Simulation summary

We ran PBE on the MoP (11-20) surface (space group P-6m2) (t$_{film}$ = 11.2 Å) (remark: doubtful: it includes the strain energy of another functional's geometry) and found that its specific surface energy is 2.39 J/m^2.
We ran PBEsol on the In$_{2}$O$_{3}$ (0001) surface (space group P3$_{1}$21) (t$_{film}$ = 9.8 Å) and found that its specific surface energy is 1.40 J/m^2.
We ran LDA on the (110) surface of Ni3Sn2Bi2 (space group C2/m) (11.6 Å film) (remark: doubtful: it includes the strain energy of another functional's geometry) and found that its specific surface energy is 1.16 J/m^2.
We ran SevenNet-l3i5+D3(BJ) (machine-learned potential) on the zinc-blende AlP (110) surface (t$_{film}$ = 7.8 Å) and found that its specific surface energy is 1.16 J/m^2.